First-principles data

a (101)-oriented L10 IrV surface (P4/mmm, tetragonal) (thickness t = 13.1 Å) was studied in HSE06, where its electronic DOS in a window of about ±0.2 eV centered on the Fermi energy equals 0.571 states/eV per atom. The neutral point defect V_Cr in CrCuBaAs2 (I-4m2, tetragonal) (supercell size: 25 atoms) was studied in r2SCAN, where its electronic DOS in a window of about ±0.4 eV centered on the Fermi energy equals 0.404 states/eV per atom, its spin polarisation near the Fermi level equals 79.05 %, its total spin magnetic moment of the cell equals 9 Bohr magnetons and its highest spin moment of any atom equals 2.893 Bohr magnetons. Within SCAN, La substituting for Sc (13-fold site) in Sc5P4O (I4) (1 in 15) (remark: doubtful: it includes the strain energy of another functional's geometry) is found to have a ΔE_sub of 0.6 eV. Within r2SCAN, GaBaGe (P-6m2, hexagonal) is found to have a crystal density of 5.576 g/cm3 and an average nearest-neighbor distance of 2.861 angstrom. The (11-20) surface of MgIr2Zn6 (R-3m) (7.3 Å film) was studied in HSE06, where its vacuum work function equals 4.0 eV. Within mBEEF, the neutral point defect V_Zn (next to 4 Sc and 4 Zr) in Zn3Zr2Sc (P4/mmm, tetragonal) (supercell size: 24 atoms) is found to have an electronic DOS in a window of about ±0.4 eV centered on the Fermi energy of 0.797 states/eV per atom. Within r2SCAN, the (110) surface of Nb5Cr4Fe (P4/mmm) (4.3 Å film) is found to have a vacuum work function of 4.4 eV. Within HISS, a (11-20)-oriented SnGaCu surface (R-3m, rhombohedral) (thickness t = 10.7 Å) is found to have a calculated bandgap of 0.0 eV. Within PBEsol, Fe4B3 (C2/c) is found to have an electronic DOS in a window of about ±0.4 eV centered on the Fermi energy of 0.684 states/eV per atom, a spin polarisation near the Fermi level of -31.00 % and a highest spin moment of any atom of 1.712 Bohr magnetons. Within r2SCAN, the neutral point defect V_Mg (site 1 of 2) in Hg2MgTe3 (P3m1, trigonal) (supercell size: 48 atoms) (remark: doubtful) is found to have a total spin magnetic moment of the cell of 0.443 Bohr magnetons and a highest spin moment of any atom of 0.059 Bohr magnetons. YCo2SiP (I4mm) was studied in HSE06, where its electronic DOS in a window of about ±0.4 eV centered on the Fermi energy equals 0.343 states/eV per atom, its spin polarisation near the Fermi level equals 1.15 % and its highest spin moment of any atom equals 0.918 Bohr magnetons. a (010)-oriented double perovskite ScSr2SbO6 surface (P21/c, monoclinic) (thickness t = 11.4 Å) was studied in HSE06, where its calculated minimum vertical band gap equals 3.983 eV.